DFT results

## InGaZnO4 in a low-density amorphous state at 5.24 g/cm³, In atom (bonded to 6 O; 3.83 Å from the defect) at an O vacancy (charge +2; the missing O was bonded to 1 In, 1 Ga and 2 Zn; nearest metals In at 2.3 Å, Zn at 2.4 Å, Zn at 2.5 Å, Ga at 2.8 Å and Zn at 3.4 Å)
DFT-r2SCAN results
remark: not checked against measurements; a learned potential made the glass; without the cell's charged background, about 0.2 eV higher per unit of positive charge; with the core hole its sign may differ
initial-state In 1s binding-energy shift (relative to its element's mean in the defect-free film): 0.52 eV
initial-state In 1s binding-energy shift (relative to the same atom without the defect): 0.35 eV